Computed values

Formula	Symmetry	System	experiment	Method	Remark	Result
HfZr3GaSi	C2, #5	-	-	HISS	-	volume per atom 20 Å³ per atom
HfPt2Si2	I4/mmm, #139	neutral Hf vacancy (VHf), 25-atom cell, from the pure elements	-	PBEsol	-	E_form 2.1 eV
Pd2AuCu3	P4/mmm, #123	-	-	r2SCAN	-	lattice parameter a 3.046 Å; unit cell dimension c 8.804 Å; density 12.21 g/cm^3; mean NN distance 2.594 Å; separation of the closest pair of atoms 2.582 Å
Na2ScO6I	R-3, #148	-	-	r2SCAN	doubtful	harmonic average of the effective mass of holes over crystal directions 3.301 m_e
PtGaSi (100)	P4/nmm, #129	10.2 Å film	-	mTASK	doubtful	density of states within about 0.2 eV of the Fermi energy 0.357 states/eV per atom
Ti2In3	P4/m, #83	-	-	PBEsol	-	bulk elastic modulus 99 GPa
TiCo4Cu	F-43m, #216	Pt dopant on a Cu site (PtCu), 1 in 4	-	MACE-MPA-0 (machine-learned potential)	-	substitution energy -1.2 eV
Mn2Pd6Ag (100)	C2/m, #12	8.2 Å film	-	r2SCAN+rVV10	not the ground state; doubtful: it includes the strain energy of another functional's geometry	surface energy γ 2.0 J/m^2
BaInAlTe4	P4/nbm, #125	-	-	r2SCAN	-	calculated band-gap energy 1.3 eV
Ca2ZnNAs	P4/mmm, #123	-	-	LDA	doubtful: it includes the strain energy of another functional's geometry	E_form -1.0 eV per atom
CoZnSn	Ama2	(010) surface, 8.1 Å film	-	r2SCAN	-	density of states within about 0.2 eV of the Fermi energy 0.485 states/eV per atom; spin polarization near the Fermi level -6.50 %; largest local magnetic moment (spin contribution) 1.774 Bohr magnetons
RbMnO4	Pnma	(001) surface, 3.8 Å film	-	HSE12s	-	calculated E_g (direct) 3.875 eV
InGa2PSb2	Cm	(010) surface, 6.4 Å film	-	LDA	doubtful: it includes the strain energy of another functional's geometry	surface energy γ 0.7 J/m^2
Ta2W4PS9Se2	P1, #1	middle pair	-	OFR2	doubtful: it includes the strain energy of another functional's geometry	binding energy E_b of the defect pair (negative for attraction) -0.019 eV
SrOsO3 (001)	C2/m, #12	8.2 Å film	-	LDA	doubtful: it includes the strain energy of another functional's geometry	surface energy γ 1.2 J/m^2
Ti2GaGe3	Pm, #6	-	-	PBEsol	-	volume per atom 16 Å³ per atom
Mg3Zr4 (001)	I4/mmm, #139	16.9 Å film	-	HSEsol	-	density of states within about 0.2 eV of the Fermi energy 0.911 states/eV per atom
MgHg2Zn3Te6	P3m1	neutral Zn vacancy (site 3 of 3), 48-atom cell, from the pure elements	-	PBEsol	doubtful	E_form 1.9 eV
ScTiCu4In2	P4/mmm, #123	-	-	r2SCAN	-	lattice parameter a 4.448 Å; unit cell dimension c 6.248 Å
ordered Mg0.5Cd0.5Se0.5Te0.5	Cc, #9	neutral Cd vacancy (VCd), 32-atom cell	-	HSE06	-	calculated largest E_g near the Fermi energy 2.042 eV; calculated HOMO-LUMO gap 2.042 eV
Sr2Ru3O8	C2/m	(110) surface, 16.2 Å film	-	HISS	doubtful: this k-mesh is coarse for a metal	ionization potential 5.4 eV
rhombohedral Mn5Al8	-	W dopant on a Mn site (WMn) (next to 7 Al and 5 Mn), 1 in 10	-	PBEsol	-	substitution energy 0.7 eV
SiO2	P21/c	(001) surface, 4.1 Å film	SiO2 (amorphous): ionisation energy 9.4 eV	PBEsol	-	ionization potential 8.3 eV
SrRuOsO6 (11-20)	P312, #149	7.9 Å film	-	PBEsol	-	electron affinity (EA) 4.9 eV
FeIr4Zn	-	(110) film, about 8 Å thick, with Os for the outermost Fe	-	PBEsol	-	mean NN distance 2.555 Å; vertical height h between the lowest and highest atoms 6.354 Å; first-neighbor distance from a substitutional site to the film's host atoms 2.538 Å
HfTa5Ag2	P-4m2	-	-	r2SCAN	-	volume per atom 18 Å³ per atom
Ta2MoRh9	P4/mmm	neutral Mo-on-Ta antisite, 48-atom cell, from the pure elements	-	SevenNet-l3i5 (machine-learned potential)	-	E_form 1.9 eV
Ag3Sn	-	(0001)-cut slab, about 7 Å thick, with Bi for the outermost Sn	-	PBEsol	doubtful	density of states within about 0.2 eV of the Fermi energy 0.325 states/eV per atom
MnCrAlO4	Imma, #74	neutral Mn vacancy (VMn), 28-atom cell	-	MVS	doubtful: the moment doesn't fit the electron count, so bands are partly filled on this k-mesh	net spin magnetization integrated over the cell 4.399 Bohr magnetons; largest local magnetic moment (spin contribution) 4.459 Bohr magnetons
Zr3Au2In	P4/mmm, #123	neutral Zr vacancy (VZr) (next to 8 Au and 4 Zr), 24-atom cell	-	r2SCAN	-	density of states within about 0.4 eV of the Fermi energy 0.844 states/eV per atom
Hf2TaS4Se2	P-3m1, #164	Bi dopant on a S site (BiS) (site 2 of 2), 1 in 16	-	r2SCAN+D3(BJ)	-	lattice parameter a 3.581 Å; unit cell dimension c 18.32 Å; average bond length at the dopant site (3 nearest neighbors) 2.991 Å; change in average atomic volume 1.743 %
Sr2SeBr2	-	2D sheet	-	LDA	-	ionization potential 6.8 eV